Computed values

r2SCAN+D3(BJ) run on In2SSeTe in Cm, sheet, 1 layer (remark: doubtful: it includes the strain energy of another functional's geometry) finished: formation energy from the elements = -0.5 eV per atom
DFT-HSE06 run on intermetallic Fe2CoPtNi2 in P4mm (remark: doubtful: it includes the strain energy of another functional's geometry) finished: formation energy from the elements = -0.1 eV per atom
PET-OMAD-S (machine-learned potential) run on intermetallic IrAl3 in Pnma finished: formation energy from the elements = -0.6 eV per atom
DFT-PBEsol run on SrCF in C2/m finished: formation energy from the elements = -1.9 eV per atom
MACE-MPA-0 (machine-learned potential) run on TaCoGe (tantalum cobalt germanide) in P-43m finished: formation energy from the elements = -0.1 eV per atom
r2SCAN+D4 run on Rb2TeO2F4 in I4/m finished: formation energy from the elements = -2.3 eV per atom
DFT-PBEsol run on intermetallic ThCd2 in P6/mmm finished: formation energy from the elements = -0.2 eV per atom
MACE-MPA-0 (machine-learned potential) run on CsKCdPbO4 in P2/m finished: formation energy from the elements = -1.3 eV per atom
PET-OMat-S (machine-learned potential) run on Mn3Ni in P63/mmc finished: formation energy from the elements = -0.1 eV per atom
DFT-r2SCAN run on intermetallic Ag2In2GaSn3 in C222 finished: formation energy from the elements = 0.2 eV per atom
DFT-r2SCAN run on LiMgCl2Br in P21/m finished: formation energy from the elements = -2.0 eV per atom
MACE-MPA-0 (machine-learned potential) run on intermetallic Ag5Cu3 in I4mm finished: formation energy from the elements = 0.1 eV per atom